Formula	Symmetry	System	Method	Remark	Result
Co3Ni4Ir	C2/m	193Ir Mössbauer effect	DFT (r2SCAN)	-	quadrupole splitting ΔEQ of Ir 1.37 mm/s; Ir-site Vzz 7.71 ×10²¹ V/m²; EFG asymmetry parameter η at the Ir site 1
Pt2PdSi	Cmcm	-	DFT (r2SCAN)	-	Pt-site Vzz 8.44 ×10²¹ V/m²; EFG asymmetry parameter η at the Pt site 0.99
Zr3FeRu2	P4/mmm	-	DFT (r2SCAN)	-	Neel temperature 509 K; mean-field ordering temperature 687 K; TCW 610 K; spin-wave bandwidth 373 meV; maximum spin wave speed c_max 31 km s⁻¹; spin-wave velocity along the slowest direction 21 km s⁻¹
Cr2IrB2	Cmcm	-	DFT (r2SCAN)	-	Ir-site Vzz 17.4 ×10²¹ V/m²; EFG asymmetry parameter η at the Ir site 0.12; Ir NQCC (absolute value) 343 MHz; position of the highest-frequency peak in the iridium NQR spectrum 172 MHz
ZrMo2O8	Pmn21	neutral Zr vacancy, Zr-rich	DFT (r2SCAN)	-	defect formation energy 15.1 eV
Tb3Cu3Sb4	I-43d	O on Sb's site	hybrid DFT (HSE06)	4f levels left out	donor level (0/+) above Ev 0.22 eV; donor level (0/+) below Ec 0.36 eV
Bi2Sb2Te3Se3	R3m	electrons	r2SCAN + SOC	The undoped crystal's own electrons and holes change the coefficient by 10 μV/K or more up to 10¹⁹ per cm³ at 300 K, up to 10¹⁹ at 600 K and up to 10²⁰ at 900 K, and the second set's often at heavier doping and lower temperature too. Those values, of which some even have their sign reversed, hang on the gap, and on giving electrons and holes the same relaxation time. r2SCAN usually makes a gap too narrow. HSE06 gives these bands a gap of 0.06 eV	peak thermoelectric power factor per relaxation time at 300 K 3.3 ×10¹⁰ W/(m K² s); peak thermoelectric power factor per relaxation time at 600 K 11 ×10¹⁰ W/(m K² s); peak thermoelectric power factor per relaxation time at 900 K 22 ×10¹⁰ W/(m K² s)
RbAg2IrCl8	P-1	193Ir Mössbauer effect	r2SCAN+rVV10	-	quadrupole splitting ΔEQ of Ir -2.03 mm/s; Ir-site Vzz -12.5 ×10²¹ V/m²; EFG asymmetry parameter η at the Ir site 0.55
ordered Cd0.25Zn0.75O	P3m1	-	r2SCAN + SOC	The undoped crystal's own electrons and holes change the coefficient by 10 μV/K or more up to 10¹⁸ per cm³ at 600 K and up to 10¹⁹ at 900 K, and the second set's often at heavier doping and lower temperature too. Those values, of which some even have their sign reversed, hang on the gap, and on giving electrons and holes the same relaxation time. r2SCAN usually makes a gap too narrow. HSE06 gives these bands a gap of 1.70 eV	intrinsic a-axis thermopower at 300 K -796 μV/K; thermopower S (undoped, c direction, 300 K) -956 μV/K
ordered Mg0.125Cd0.875O	P3m1	Cd_Mg defect, in the growth limit that most favours this defect	r2SCAN with HSE06 band edges	Its formation energy is below zero at every Fermi level, so either the crystal takes up this defect in bulk, or a competing phase that would limit it isn't listed	defect formation enthalpy with the Fermi energy at midgap -0.16 eV
La6CoIr2Au	R3	197Au Mössbauer effect	DFT (r2SCAN)	-	quadrupole splitting ΔEQ of Au -1.06 mm/s; Au-site Vzz -9.96 ×10²¹ V/m²; EFG asymmetry parameter η at the Au site 0.00
Cs3PmBi2Te6	C2/m	-	hybrid DFT (HSE06)	4f levels left out	computed Eg (with SOC) 1.57 eV; computed direct band gap with SOC 1.71 eV